Task: estimate the r²SCAN+rVV10 on r²SCAN geometries result for brittle cleavage on a (100) plane containing an interstitial helium layer in Mo (Im3̄m) (1 He per 4 primitive in-plane unit cells (planar density 2.52 × 10¹⁴ cm⁻²), electrically neutral cell, fracture plane between layers initially 1.58 Å apart) (remark: not checked against measurements; r2SCAN probably overstates the clean faces' magnetism).
Answer: change in work of separation per He solute atom vs. the undoped crystal, without surface relaxation -4.67 eV, ideal cleavage strength (rigid separation, estimated at the opening where the r2SCAN stress peaks) 33.2 GPa and relative change in peak traction compared with the pure crystal, estimated at the r2SCAN peak opening -25.6 %

Q: What does optB88-vdW//rev-vdW-DF2 give for the reaction CuI* → Cu* + I* on Al-terminated θ-CuAl2(001) precovered with 19.2 H per nm² (in-plane cell area 1.46 nm²) (remark: the same calculation in rev-vdW-DF2 missed its lab check on clean surfaces' barriers; the layer rearranges into a higher form than its reference, and a lower one may exist; no saddle was found on the path)?
A: The E_max(proposed path) − E(adsorbed reactant) is 0.68 eV, the energy at the proposed path's maximum minus that of the non-interacting adsorbed products is 0.66 eV, the peak energy of the proposed reaction pathway with respect to the gaseous reactant is -2.59 eV and the shift in the gas-referenced energy maximum of the proposed path relative to the clean surface is 0.32 eV.

Task: estimate the LAK on r²SCAN geometries result for an O atom (bonded to 3 Ga; 2.89 Å from the defect) at interstitial H (charge -1; as a hydroxyl; nearest metals Zn at 2.4 Å, Ga at 2.4 Å, Ga at 2.4 Å, Ga at 2.5 Å and Ga at 2.7 Å) in a-In–Ga–Zn–O with cation ratio In:Ga:Zn = 1:4:1 (remark: such values missed their lab check; a learned potential made the glass; metals trap two of the electrons, and in HSE06 such forms are almost never as stable as charge +1; includes a lasting rearrangement of the glass).
Answer: NQCC C_Q for ¹⁷O 5.07 MHz

Task: estimate the r²SCAN result for (V_O + H) near the interface of GaN(0001) with overlying Al₂O₃ (amorphous Al₂O₃ on GaN(0001̄) (N face), interface no. 2, 1.1 Å from the interface into the Al₂O₃) (remark: one site in one model; the passivant doesn't stay bonded at the defect; the defect moves or rebonds away from this site; includes a wider rearrangement of the stack; its depth differs with its charge; the same calculation in HSE06 missed its lab check).
Answer: energy of the +3/+1 transition level relative to the valence-band edge of GaN 1.49 eV

Task: estimate the ωB97M-V/SMD//B3LYP-D4 result for HF₂⁻-induced splitting of the Ta–N bond in the oxidized tantalum nitride surface model TaO(OH)₂-NHTaO(OH)₂ under aqueous conditions (3 additional explicit waters, etchant concentration 1 mol/L, via initial coordination of the entering group to the metal) (remark: this method missed its lab check; the metal has fewer neighbors than in many solids, so may react far more easily than its film; the metal may hold too few waters; ωB97M-V's barriers on metals are below measured ones; forms with a further bridge, which can be much lower, were left out).
Answer: activation free energy at 25 °C (largest rise from the reactants or any earlier minimum) 45.9 kJ mol⁻¹ and log10 of the reaction rate per bond in 1/s from the Eyring equation at 25 °C with 1 M etchant 4.8

Task: estimate the r²SCAN on r²SCAN+rVV10 geometries result for an F atom (in F4S, which has no bond to the surface; bonded to S; one of 2 alike) of reacted SF6 (split into F4S (with no bond to the surface) and 2 × F (on Si)) on Si₀.₅Ge₀.₅(100) with all dimers as OH–Si–Ge–H, alternating in orientation along the row (coverage 0.82 × 10¹⁴ cm⁻²) (remark: one random arrangement of the alloy; other products may be lower; less sure, as electrons probably drifted into a level that the hole pulls down).
Answer: Bader charge on F in the core-hole state, including the charge of the hole 0.04 e and Bader electrons gained by the adsorbate upon core-hole creation (overestimates the charge transfer) 0.29

Task: estimate the TASK result for nitrogen substituting for oxygen near the interface of amorphous HfO₂ on amorphous InGaZn₄O₇ (3-coordinated site (all Hf) in amorphous HfO₂, 1.7 Å away from interface 2) (remark: one site in one model; shallow levels aren't counted; includes a wider rearrangement of the stack; a more oxidized form may be more stable).
Answer: stable charge state q at EF = EV (amorphous InGaZn₄O₇) 5 e and most stable charge state when EF lies at the CBM of a-InGaZn₄O₇ -1 e

Q: What does rev-vdW-DF2 on r²SCAN+rVV10 geometries give for one H2 molecule in amorphous Zr₂Al₂O₇ network (bottleneck geometry for a single cell: centre to nearest atom of the empty glass 1.78 Å, shortest guest–glass separation H···O 1.82 Å) (remark: not checked against measurements; a learned potential made the glass; for the intact gas, which may also react with the glass; the gas only turns or shifts at the saddle)?
A: The percolation barrier for permeation through the glass, measured from the free gas is 2.29 eV and the diffusion barrier (highest point on the lowest-barrier path through the glass, relative to the lowest-energy site) is 2.18 eV.

Task: estimate the r²SCAN+rVV10 result for the etch step *In + *OH + HBr(g) → *In-Br + H2O(g) (HBr turning OH into H2O, with its Br going to In; once the site has reacted with 1 HBr) on bare amorphous InGaZnO4 (1.16 nm² cell) (remark: one patch of a glass that a learned potential made; the path doesn't form the gaseous product; the reference surface relaxed to a lower form).
Answer: zero-point correction to the activation barrier from the adsorbed state -0.04 eV and ZPE(TS) − ZPE(separated reactants) -0.01 eV

Task: estimate the PBEsol result for amorphous Ru60W15C25 (melt-quenched) (remark: some light atoms bonded to each other; a learned potential made the glass).
Answer: density (ρ) 12.5 g/cm^3

Task: estimate the TASK on r²SCAN geometries result for anatase-phase TiO₂ (space group I41/amd) with 6.25% of the Ti atoms replaced by Ta (1.8×10²¹ cm⁻³) (periodic dopants in charge state q = 0, undoped lattice parameters from r2SCAN, w/o SOC) (remark: not checked against measurements).
Answer: electron–dopant coupling strength (RMS matrix element × cell volume, Δk = 0.66 Å⁻¹, 0.12 eV from the CB edge) 4 eV Å³

Task: estimate the LAK ΔSCF on r²SCAN geometries result for a W atom (bonded to 2 O at 2.20 to 2.35 Å, 9 W at 2.66 to 3.27 Å and 1 Al at 2.70 Å; bonded to the added Al; in the electrode's outer plane) at Al on W's site (in the electrode's outer plane) in a stack of W(110)/a-HfO₂/W(110) MIM structure with 6.2 added oxygen atoms per nm² (remark: atoms' shifts narrowly missed their lab check; one small model of the interface; the stack has a lower, rebuilt form).
Answer: EB(W 4f, with defect) − EB(W 4f, same atom without defect) -0.27 eV

Task: estimate the BEEF-vdW on rev-vdW-DF2 geometries result for an ordered monolayer of the amine C4H11N (R-NH2 → RNH2*, R = butyl) on bare CoSi2(111), ending in a Si-Co-Si trilayer (Γ = 3.28 molecules nm⁻², 2/cell) (remark: not checked against measurements).
Answer: bare-substrate work function 5.37 eV

Task: estimate the DD-RSH-CAM result for the Pd interstitial in tetragonal perovskite BaTiO₃ (remark: the perfect host is probably unstable at 0 K; a lower state may be missing; this method missed its lab check on levels).
Answer: emission linewidth at 300 K for hole capture by the +1 charge state 0.78 eV

Task: estimate the rev-vdW-DF2 result for the reaction PH2* → PH* + H* on Pt(111) (remark: not checked against measurements).
Answer: ΔrE for separately adsorbed species -0.70 eV

Q: What does r²SCAN give for Ni migration by the vacancy mechanism in HfB2 (P6/mmm) (on Hf's site, paired with a vacancy of Hf)?
A: The Bader charge on Ni in the most stable configuration is 0.27 e, the local magnetic moment on Ni in the most stable configuration is 0 Bohr magnetons, the ΔV_rel (ground state) is -4.6 Å³ and the d_min(Ni-B) in the lowest-energy configuration is 2.12 Å.

Q: What does r²SCAN ΔSCF on r²SCAN+rVV10 geometries give for a C atom (bonded to 3 H and C; 3.1 Å above the adsorbate-free surface's top heavy atom) of intact adsorbed AlEt3 on clean Ge(100)-p(2×2) with buckled dimers (coverage 0.78 × 10¹⁴ cm⁻²) (remark: its lab check passed, but had no case like this; at best metastable, as a reacted form is lower)?
A: The C 1s core ionization energy (relative to the vacuum level of the surface with no adsorbate, calibrated using one experimental peak) is 288.86 eV.

Q: What does r²SCAN on rescaled PBEsol geometries give for a free-standing (112̄0) slab, 1.1 nm thick, of Co (P6₃/mmc) (9-atomic-layer film with current flowing along [11̄00] at 300 K) (remark: not checked against measurements; a lower magnetic state may have been missed)?
A: The ballistic conductance per unit width for a Fermi level shift of -0.2 eV is 12.2 G₀/nm, the ballistic conductance per unit width for a Fermi level shift of -0.1 eV is 13.0 G₀/nm, the ballistic conductance per unit width for a Fermi level shift of +0.1 eV is 12.5 G₀/nm and the ballistic conductance per unit width for a Fermi level shift of +0.2 eV is 13.7 G₀/nm.

Task: estimate the r²SCAN on HSE06 geometries result for Si on La's site next to Sr on La's site in hexagonal La2O3 (P-3m1) (charge +1, spin 1/2, about C1 symmetry, nucleus: O with 4 La at 2.37 to 2.45 Å, 2.88 Å from the atom with the most spin) (remark: a lower, rearranged state exists; in a test radical the isotropic part was over 25% off the all-electron value).
Answer: isotropic part of the ¹⁷O hyperfine tensor -7.31 MHz and anisotropic part b of the ¹⁷O hyperfine interaction (A∥ = a_iso + 2b) -8.21 MHz

Task: estimate the r²SCAN result for the F-43m phase of BP with C-for-B substitution at 3.12% of the B positions (doping level 1.3×10²¹ cm⁻³) (periodic dopants in charge state q = 0, undoped lattice parameters from r2SCAN, w/o SOC) (remark: the same calculation in HSE06 missed its lab check; the mass is rough, as the band is strongly mixed).
Answer: optical effective mass of electrons m*_opt 0.433 m₀ and unscreened plasma energy ħω_p 2.07 eV

Q: What does RPBE ΔSCF on r²SCAN+rVV10 geometries give for a surface Cu atom (bonded to 8 Cu, and to Si of the adsorbate; level with the adsorbate-free surface's top heavy atom) beside reacted SiHCl3 (split into Cl2HSi (on Cu) and Cl (on Cu)) on adsorbate-free Cu (100) facet (coverage 0.99 × 10¹⁴ cm⁻²) (remark: its lab check passed, but had no case like this; other products may be lower)?
A: The Cu 2p3/2 core-level binding energy relative to EF (calibrated against one experimental peak) is 932.89 eV and the ΔBE(Cu 2p3/2) vs. the substrate peak is 0.08 eV.

Q: What does PBEsol give for perovskite CaTiO3 with 2 Bi for Ca and 2 Sc for Ti in 8 formula units (one quasi-random cell, stress-free, space group P1, pseudocubic axes a ≤ b ≤ c) (remark: not checked against measurements; the perovskite cell's tilts and polarity may come from its cation order; includes local shifts around the defects)?
A: The mean polar displacement Δ_Ti along a is 0.057 Å, the mean polar displacement Δ_Ti along b is 0.004 Å and the average Ti polar off-centering along c is 0.015 Å.

Q: What does HISS give for an interstitial O atom near the interface of a SiO₂ layer on Si(111) (0.5 Å into the Si from interface 2, bonded to 2 Si at charge 0, Fermi level at the VBM of Si, against O2 molecules) (remark: one site in one model; not checked against measurements)?
A: The ΔHf (q = 0) is -3.45 eV.

Task: estimate the r²SCAN result for an O atom (bonded to 2 In and 2 Zn; 3.10 Å from the defect) at an O vacancy with one H 3.9 Å away (charge -1; as H on metal; the missing O was bonded to 2 Ga and 1 Zn; the metals nearest to the vacant site are Ga at 1.3 Å, Ga at 2.1 Å, In at 2.1 Å, Ga at 3.3 Å and Ga at 3.4 Å) in amorphous In-Ga-Zn oxide (In:Ga:Zn = 1:2:1) (remark: such values missed their lab check; a learned potential made the glass; metals trap two of the electrons, and in HSE06 such forms are almost never as stable as charge +1).
Answer: NQCC C_Q for ¹⁷O 4.06 MHz and EFG asymmetry parameter η 0.40

Q: What does PBEsol give for Cu₆Sn₅ (C2/c) (η′-phase structure, axes b < c < a, β = 98°, in shear on (110) along [-110], other stresses relaxed)?
A: The Cauchy shear stress τ under 1.4% shear deformation is 0.59 GPa, the Cauchy shear stress τ under 3.5% shear deformation is 1.42 GPa, the Cauchy shear stress τ under 7% shear deformation is 2.77 GPa, the Cauchy shear stress τ under 10.5% shear deformation is 4.14 GPa, the Cauchy shear stress τ under 14% shear deformation is 5.23 GPa and the Cauchy shear stress τ under 17.5% shear deformation is 6.00 GPa.

Task: estimate the rev-vdW-DF2 result for IrF₆ adsorbed on an IrSi(011) slab (axes b < a < c), Si-terminated and precovered with 7.6 Cl per nm² (in-plane cell area 1.57 nm²).
Answer: shortest F–Si bond length between adsorbate and surface 1.69 Å, shortest F–Ir bond length between adsorbate and surface 2.36 Å and d_max(Ir-F) within the adsorbate 2.20 Å

Task: estimate the PBEsol on HSE06 geometries result for substitutional Se on the O site in baddeleyite-type HfO₂ (charge +3, spin 1/2, on the O site with 3 Hf at a mean 2.08 Å, about C1 symmetry, nucleus: Se with 2 O at 1.93 to 1.98 Å and 3 Hf at 2.55 to 2.83 Å, part of the defect and with the most spin) (remark: this charge is never the stable one; the isotropic part lacks core polarization; in a test radical the isotropic part was over 25% off the all-electron value).
Answer: isotropic part of the ⁷⁷Se hyperfine interaction 995 MHz and anisotropic ⁷⁷Se hyperfine coupling constant b (A∥ = a + 2b) 233 MHz

Q: What does ωB97M-V/SMD//B3LYP-D4 give for the Ti-O bond-breaking reaction in wet etching of Ti silicate by aqueous HCl (cluster model TiF₃-OSi(OH)₃) (3 extra explicit H2O, [preassociated etchant] = 1 M, via initial coordination of the entering group to the metal) (remark: this method missed its lab check; rough, as its top isn't a saddle; the metal has fewer neighbors than in many solids, so may react far more easily than its film; the metal may hold too few waters; ωB97M-V's barriers on metals are below measured ones; forms with a further bridge, which can be much lower, were left out)?
A: The gas-phase electronic energy term in the Gibbs free energy barrier ΔG‡ at 25 °C is 83.3 kJ mol⁻¹, the implicit solvation contribution to the free energy barrier at 25 °C is -31.9 kJ mol⁻¹, the ZPE contribution to ΔG‡ at 25 °C is -5.3 kJ mol⁻¹, the thermal enthalpy term ΔH‡_therm of the Gibbs energy of activation at 25 °C is 1.5 kJ mol⁻¹ and the entropic barrier −TΔS‡ at 25 °C is -4.5 kJ mol⁻¹.

Q: What does PBEsol give for Ti diffusion along the Σ11 (113)[1-10] symmetric tilt grain boundary in fcc Al (remark: the same calculation in r2SCAN missed its lab check)?
A: The migration energy of the Ti–vacancy pair on Al sites along [11̄0] is 1.09 eV and the migration energy of the Ti–vacancy pair on Al sites along [332̄] is 1.62 eV.

Task: estimate the HSE06 result for substitutional P on the O site in wurtzite ZnO (P6₃mc) (N↑ − N↓ equivalent to 0 μB at q = +3 and 1 μB at q = +2, higher-lying local minimum at q = +3) (remark: the same atoms are lower as another defect; a lower electronic state was found; it has rearranged away from the named sites; one charge is never the lowest (negative U); one vibration describes it poorly; such values missed their lab check).
Answer: S (q = +3, from the q = +2 geometry) 58, effective phonon frequency ħΩ for charge state +3 in the +3/+2 configuration coordinate diagram 42 meV and effective phonon frequency ħΩ for charge state +2 in the +3/+2 configuration coordinate diagram 27 meV

Task: estimate the ωB97M-V//ωB97X-D3(BJ) result for the gas-phase dissociation ZrCl4(NCMe)⁻ (rearranged) → ZrCl3(NCMe)⁻ + Cl (NCMe: acetonitrile) (remark: not checked against measurements; the ion may have a lower form).
Answer: E_diss at 0 K 3.14 eV

Task: estimate the DLPNO-CCSD(T)/CBS//B3LYP-D4 plus ωB97M-V/SMD solvation result for aqueous-phase Si–Br bond cleavage by H2O in a Si(SiH₃)₃–Br cluster representing silicon after halogen etching (1 additional explicit water molecule(s), neat water, associative pathway) (remark: this method missed its lab check; the change with temperature is unreliable; rough, as its top isn't a saddle).
Answer: log₁₀(k_TST/s⁻¹) per bond (pure H₂O, 80 °C) -0.5 and log₁₀(k_TST/s⁻¹) per bond (pure H₂O, 160 °C) 0.7